* the first transition state in the aqueous cleavage of the Ti-O bond of Ti(OH)3-OTi(OH)3 (a cluster model of TiO2) by HF2⁻, 3 further explicit waters, etchant at 1 mol/L, a path on which the metal first binds the new group; at this point: Ti-F forms: ωB97M-V/SMD//B3LYP-D4 Wiberg bond index of the Ti–O bond to the leaving group 1.06, IAO partial charge of the central Ti 1.48 e, partial charge on the leaving oxygen from intrinsic atomic orbital analysis -0.77 e, WBI of the forming Ti–F bond 0.08
* INT2 for Ti–O bond cleavage in Ti(OH)₃-OTi(OH)₃ (TiO₂ cluster model) by aqueous HF₂⁻, 6 further explicit waters, etchant at 1 mol/L, a path on which the metal first binds the new group; at this point: with the bond whole and a new group other than water on the metal: ωB97M-V/SMD//B3LYP-D4 Wiberg bond index of the Ti–O bond to the leaving group 0.60, IAO partial charge of the central Ti 1.44 e, partial charge on the leaving oxygen from intrinsic atomic orbital analysis -0.76 e
* the third transition state in the aqueous cleavage of the Ti-O bond of Ti(OH)3-OTi(OH)3 (a cluster model of TiO2) by HF2⁻, no further explicit waters, etchant at 1 mol/L, a path on which the metal first binds the new group; at this point: Ti-O breaks: ωB97M-V/SMD//B3LYP-D4 Wiberg bond index of the Ti–O bond to the leaving group 0.07, IAO partial charge of the central Ti 1.46 e, partial charge on the leaving oxygen from intrinsic atomic orbital analysis -0.80 e
* second transition state in the aqueous cleavage of the Ti-O bond of Ti(OSiH3)2(OH)-OSiH3 (a cluster model of a silicate of Ti) by F⁻, 3 further explicit waters, etchant at 1 mol/L, a path on which the metal first binds the new group; at this point: H transfer: ωB97M-V/SMD//B3LYP-D4 Wiberg bond index of the Ti–O bond to the leaving group 0.39, IAO partial charge of the central Ti 1.40 e, partial charge on the leaving oxygen from intrinsic atomic orbital analysis -0.94 e